* ZnHgCl$_{4}$ [I$\bar{4}$]: r²SCAN+rVV10 theoretical least direct gap 2.92 eV